DFT results

formula	method	remark	result
a single Bi adatom at a close-packed step of Mo(110)	transition-state theory on r2SCAN+rVV10	this method missed its lab check on barriers; the slab's magnetism may be an artefact	single-path rate of terrace migration by hopping at 25 °C 980 s⁻¹; single-path rate of terrace migration by hopping at 100 °C 67000 s⁻¹; single-path rate of terrace migration by hopping at 250 °C 8.3e+06 s⁻¹; single-path rate of terrace migration by hopping at 400 °C 1.2e+08 s⁻¹
single platinum adatom at the B-type step edge, with its triangular microfacet, on zirconium (0001)	transition-state theory on RPBE with PBEsol's prefactor	the same calculation in r2SCAN+rVV10 missed its lab check on barriers; the program warned about an electronic state; the slab's magnetism may be an artefact	single-path rate of terrace migration by hopping at 25 °C 8.2e+07 s⁻¹; single-path rate of terrace migration by hopping at 100 °C 6.5e+08 s⁻¹; single-path rate of terrace migration by hopping at 250 °C 6.8e+09 s⁻¹; single-path rate of terrace migration by hopping at 400 °C 2.5e+10 s⁻¹
a single Al adatom at an A step (with a square microfacet) of Re(0001)	transition-state theory on r2SCAN+rVV10	this method missed its lab check on barriers; only a scale, as the barrier is under 3 kT	single-path rate of terrace migration by hopping at 400 °C 3e+11 s⁻¹
single Pd adatom at a close-packed step of fcc Co(100)	transition-state theory on r2SCAN+rVV10 with RPBE's prefactor	this method missed its lab check on barriers	single-path rate of terrace migration by hopping at 25 °C 110 s⁻¹; single-path rate of terrace migration by hopping at 100 °C 13000 s⁻¹; single-path rate of terrace migration by hopping at 250 °C 3e+06 s⁻¹; single-path rate of terrace migration by hopping at 400 °C 6.1e+07 s⁻¹
a single Pd adatom at a B step (with a triangular microfacet) of Ir(111)	transition-state theory on RPBE with r2SCAN+rVV10's prefactor	the same calculation in r2SCAN+rVV10 missed its lab check on barriers	single-path rate of terrace migration by hopping at 25 °C 1.6e+09 s⁻¹; single-path rate of terrace migration by hopping at 100 °C 6.6e+09 s⁻¹; single-path rate of terrace migration by hopping at 250 °C 3.3e+10 s⁻¹; single-path rate of terrace migration by hopping at 400 °C 8.2e+10 s⁻¹
isolated Rh adatom at the A step of stepped Ag(111) (square microfacet)	transition-state theory on PBEsol with r2SCAN+rVV10's prefactor	the same calculation in r2SCAN+rVV10 missed its lab check on barriers; the adatom is metastable, as it's lower once it enters or rearranges the surface; only a scale, as the barrier is under 3 kT	single-path rate of terrace migration by hopping at 250 °C 1.4e+11 s⁻¹; single-path rate of terrace migration by hopping at 400 °C 2.3e+11 s⁻¹
single Zr atom adsorbed at a close-packed step of V(110)	transition-state theory on r2SCAN+rVV10 with PBEsol's prefactor	this method missed its lab check on barriers; the search for paths was incomplete; the program warned about an electronic state	single-path rate of terrace migration by hopping at 25 °C 1.6e+10 s⁻¹; single-path rate of terrace migration by hopping at 100 °C 4.3e+10 s⁻¹
a single Mn adatom at an A step (with a square microfacet) of Pt(111)	transition-state theory on PBEsol	the same calculation in r2SCAN+rVV10 missed its lab check on barriers; only a scale, as the barrier is under 3 kT	single-path rate of terrace migration by hopping at 400 °C 1.5e+11 s⁻¹
a single Ta adatom at an A step (with a square microfacet) of Hf(0001)	transition-state theory on PBEsol	the same calculation in r2SCAN+rVV10 missed its lab check on barriers; functionals disagree on its spin; only a scale, as the barrier is under 3 kT	single-path rate of terrace migration by hopping at 400 °C 8.7e+10 s⁻¹
isolated Cr adatom at the A step of stepped Ru(0001) (square microfacet)	transition-state theory on PBEsol	the same calculation in r2SCAN+rVV10 missed its lab check on barriers; functionals disagree on its spin	single-path rate of terrace migration by hopping at 25 °C 1.1e+06 s⁻¹; single-path rate of terrace migration by hopping at 100 °C 2.7e+07 s⁻¹; single-path rate of terrace migration by hopping at 250 °C 1.1e+09 s⁻¹; single-path rate of terrace migration by hopping at 400 °C 8.3e+09 s⁻¹
isolated Sb adatom at the A step of stepped Ni(111) (square microfacet)	transition-state theory on RPBE	the same calculation in r2SCAN+rVV10 missed its lab check on barriers	single-path rate of terrace migration by hopping at 25 °C 5.6e+10 s⁻¹
a single Pt adatom at an A step (with a square microfacet) of Au(111)	transition-state theory on PBEsol with r2SCAN+rVV10's prefactor	the same calculation in r2SCAN+rVV10 missed its lab check on barriers; only a scale, as the barrier is under 3 kT	single-path rate of terrace migration by hopping at 400 °C 8.3e+10 s⁻¹
a single Zr adatom at a close-packed step of W(110)	transition-state theory on RPBE with r2SCAN+rVV10's prefactor	the same calculation in r2SCAN+rVV10 missed its lab check on barriers	single-path rate of terrace migration by hopping at 25 °C 82000 s⁻¹; single-path rate of terrace migration by hopping at 100 °C 2.5e+06 s⁻¹; single-path rate of terrace migration by hopping at 250 °C 1.2e+08 s⁻¹; single-path rate of terrace migration by hopping at 400 °C 1e+09 s⁻¹
isolated W adatom at the A step of stepped Os(0001) (square microfacet)	transition-state theory on r2SCAN+rVV10	this method missed its lab check on barriers	single-path rate of terrace migration by hopping at 25 °C 0.55 s⁻¹; single-path rate of terrace migration by hopping at 100 °C 190 s⁻¹; single-path rate of terrace migration by hopping at 250 °C 150000 s⁻¹; single-path rate of terrace migration by hopping at 400 °C 6.3e+06 s⁻¹
a single Au adatom at a B step (with a triangular microfacet) of Rh(111)	transition-state theory on r2SCAN+rVV10 with PBEsol's prefactor	this method missed its lab check on barriers; the slab's magnetism may be an artefact; only a scale, as the barrier is under 3 kT	single-path rate of terrace migration by hopping at 400 °C 1.1e+11 s⁻¹
isolated Cu adatom at the A step of stepped Pd(111) (square microfacet)	transition-state theory on RPBE with PBEsol's prefactor	the same calculation in r2SCAN+rVV10 missed its lab check on barriers; the slab's magnetism may be an artefact; only a scale, as the barrier is under 3 kT	single-path rate of terrace migration by hopping at 250 °C 2.1e+11 s⁻¹; single-path rate of terrace migration by hopping at 400 °C 3.6e+11 s⁻¹